DFT results

tetragonal Nb5Ba2O9 (#123)
functional: r2SCAN
strain at the best match to SrTiO3(001) that keeps its symmetry: 6.5 %
smallest cell that fits SrTiO3(001) within 2%: 137 Å²
strain at the best simple match to SrTiO3(001) that keeps its symmetry: 6.54 %
strain at the best simple match to SrTiO3(001): 6.5 %